Simulation summary

| compound | symmetry | functional | result |
|---|---|---|---|
| trigonal BaTiAsPO8 | #143 | HSE12s | median optical excitation energy 11.39 eV |
| monoclinic AlGaSeSTe | #9 | r2SCAN meta-GGA | median optical excitation energy 5.758 eV; ΔH_mix relative to Ga2SeSTe (Cc) and Al2SeSTe (Cc) 8.677 meV per atom |
| beta-TeO3 | - | SCAN+rVV10 | median optical excitation energy 8.710 eV |
| tetragonal Zn2SiO4 | #122 | DFT (PBEsol) | median optical excitation energy 10.41 eV |
| rhombohedral Ga6AsP5 | #146 | DFT (PBEsol) | median optical excitation energy 4.173 eV |
| tetragonal BaSiN2 | #122 | DFT (PBEsol) | median optical excitation energy 6.659 eV |
| MgGa2GeN4 | Pmm2 | DD-RSH-CAM | median optical excitation energy 9.431 eV |
| monoclinic Cs2NaLiGe2F12 | #5 | DD-r²SCANH | median optical excitation energy 20.71 eV |
| SrPbBaBN3 | I4/mmm | HSE06 hybrid DFT | median optical excitation energy 4.681 eV |
| monoclinic CaAl2O4 | #11 | r2SCAN meta-GGA | median optical excitation energy 12.94 eV |
| Sn2ZnO3 | Pmn21 | DD-RSH-CAM | median optical excitation energy 5.449 eV |
| chalcopyrite CdGeAs2 | #122 | r2SCAN meta-GGA | median optical excitation energy 3.092 eV |